Si1 Ti1 in Pnma, No. 62, V_Ti–Br complex; PBEsol on rescaled r2SCAN geometries (remark: not checked against measurements; the lowest interstitial has a host atom off its site, which may take a high barrier to reach; in the undisturbed crystal it would dissolve less, bind to vacancies more strongly and perhaps move faster; the small cell strains the interstitial, raising its energy); log₁₀(N$_{vac}$/N$_{host}$) for a trapped Br fraction of 0.5 at T = 100 °C -64.2; log₁₀(N$_{vac}$/N$_{host}$) for a trapped Br fraction of 0.5 at T = 400 °C -35.6; log₁₀(N$_{vac}$/N$_{host}$) for a trapped Br fraction of 0.5 at T = 800 °C -22.3
C1 Ta1 in Fm-3m, No. 225, V_Ta–Br complex; DFT-r2SCAN (remark: not checked against measurements; the small cell strains the interstitial, raising its energy); log₁₀(N$_{vac}$/N$_{host}$) for a trapped Br fraction of 0.5 at T = 100 °C -66.3; log₁₀(N$_{vac}$/N$_{host}$) for a trapped Br fraction of 0.5 at T = 400 °C -37.1; log₁₀(N$_{vac}$/N$_{host}$) for a trapped Br fraction of 0.5 at T = 800 °C -23.5
N1 W1 in Pm-3m, No. 221, V_N–Br complex; DFT-r2SCAN (remark: not checked against measurements; the lowest interstitial has a host atom off its site, which may take a high barrier to reach; in the undisturbed crystal it would dissolve less, bind to vacancies much more strongly and perhaps move faster; the small cell strains the interstitial, raising its energy; the small cell strains the trapped impurity, raising its energy); log₁₀(N$_{vac}$/N$_{host}$) for a trapped Br fraction of 0.5 at T = 100 °C -39.1; log₁₀(N$_{vac}$/N$_{host}$) for a trapped Br fraction of 0.5 at T = 400 °C -21.3; log₁₀(N$_{vac}$/N$_{host}$) for a trapped Br fraction of 0.5 at T = 800 °C -13.0